hexagonal Sc2AlN in P6_3/mmc, C(N) center, 12.5% C; DFT-LDA; N(E) within ~0.4 eV of E_F: 0.604 states/eV per atom